Computed values

Crystal; System; Method; Remark; Result
RhCl(PF3)2(a) → RhCl(PF3)(a) + PF3(a) on Rh(111) precovered with 6.4 × 10¹⁴ CH3/cm²; lateral cell area: 1.57 nm²; r²SCAN+rVV10//rev-vdW-DF2; "the same calculation in rev-vdW-DF2 missed its lab check on clean surfaces' barriers; the barrier may be too high, as the path starts above the reactants' lowest state; the slab's lower magnetic state isn't used"; "activation energy from the adsorbed reactant 0.77 eV; ETS − E(gas-phase reactant) -2.32 eV; TS energy shift, covered minus clean surface, gas-referenced 1.36 eV"
the reaction SiClCH3* → SiCH3* + Cl* on Cu(111); -; optB88-vdW//rev-vdW-DF2; the same calculation in rev-vdW-DF2 missed its lab check; activation energy from the adsorbed reactant 0.32 eV
reaction Ni(CH2CHCH)* → Ni* + CH2CHCH* on Si-terminated NiSi2(111); -; rev-vdW-DF2; "this method missed its lab check; the saddle is mainly another motion than the bond's breaking"; activation energy from the adsorbed reactant 0.64 eV
reaction Ru(tmm)(CO)* → Ru(tmm)* + CO* on Ru(0001); tmm: trimethylenemethane; optB88-vdW//rev-vdW-DF2; the same calculation in rev-vdW-DF2 missed its lab check; activation energy from the adsorbed reactant 0.40 eV
dissociation of adsorbed Ti(C2H5)F3 into Ti(C2H4)F3* and H* on Al-terminated Al3Ti(110); -; optB88-vdW//rev-vdW-DF2; "the same calculation in rev-vdW-DF2 missed its lab check; the barrier may be too low, as DFT didn't follow the whole path"; activation energy from the adsorbed reactant 0.76 eV
the reaction CH3C(O)CHC(CH2)O* → CH3C(CH)O* + CH2CO* on Si-terminated MnP-type RhSi(011) (axes b < a < c); -; rev-vdW-DF2; this method missed its lab check; activation energy from the adsorbed reactant 1.24 eV
reaction Al(Me-amd)(CH3)* → Al(CH3)* + Me-amd* on Al-terminated θ-CuAl2(001); Me-amd: N,N'-dimethylacetamidinate; optB88-vdW//rev-vdW-DF2; the same calculation in rev-vdW-DF2 missed its lab check; activation energy from the adsorbed reactant 0.59 eV
surface step RuCl(CO)(ads) → Ru(CO)(ads) + Cl(ads) on CsCl-structured RuSi(110) with mixed Ru/Si termination; -; optB88-vdW//rev-vdW-DF2; the same calculation in rev-vdW-DF2 missed its lab check; activation energy from the adsorbed reactant 0.86 eV
AlClI3(ads) → AlClI2(ads) + I(ads) on Al3Sc(111) with mixed Al/Sc termination; -; rev-vdW-DF2; "this method missed its lab check; further bonds break past the saddle"; activation energy from the adsorbed reactant 0.17 eV
the reaction Co(CH3CH(CH3)NCHCNCH(CH3)CH3)(iPr-dad)* → Co(iPr-dad)* + CH3CH(CH3)NCHCNCH(CH3)CH3* on Co/Si-terminated CoSi(100); iPr-dad: 1,4-diisopropyl-1,4-diazabutadiene; optB88-vdW//rev-vdW-DF2; "the same calculation in rev-vdW-DF2 missed its lab check; the saddle has no imaginary mode on a rigid slab; close to its periodic image, so may depend on the cell's size; the barrier may be too low, as DFT didn't follow the whole path"; activation energy from the adsorbed reactant 0.81 eV
reaction Al(C2H5)(acac)* → Al(acac)* + C2H5* on Al/Ni-terminated NiAl(110); acac: acetylacetonate; RPBE//rev-vdW-DF2; -; activation energy from the adsorbed reactant 0.69 eV
the reaction Ti(NH3)Cl4* → Ti(NH3)Cl3* + Cl* on N/Ti-terminated TiN(100); -; optB88-vdW//rev-vdW-DF2; the same calculation in rev-vdW-DF2 missed its lab check; activation energy from the adsorbed reactant 0.96 eV
H-transfer step from adsorbed HCOOH to the Mo(321) surface, HCOOH* → HCOO* + H*; -; RPBE//rev-vdW-DF2; -; "activation energy from the adsorbed reactant 1.07 eV; ETS − E(gas-phase reactant) 0.00 eV"
SiCl3F* → SiCl3* + F* on the Si-terminated (10-11) surface of hexagonal MoSi2; -; rev-vdW-DF2; this method missed its lab check; "activation energy from the adsorbed reactant 1.03 eV; ETS − E(gas-phase reactant) 0.62 eV"
surface reaction cyclo[CH2CH2CHCHCH](ads) → CpH(ads) + H(ads) on Mo3Si(110) with Si termination; -; r²SCAN+rVV10//rev-vdW-DF2; the same calculation in rev-vdW-DF2 missed its lab check; activation energy from the adsorbed reactant 0.81 eV
the reaction Nb(CH3)3Cl* → Nb(CH3)3* + Cl* on Si-terminated NbSi2(10-12); -; r²SCAN+rVV10//rev-vdW-DF2; "the same calculation in rev-vdW-DF2 missed its lab check; the barrier may be far too high, as the path may not begin at the reactant's lowest pose"; activation energy from the adsorbed reactant 0.47 eV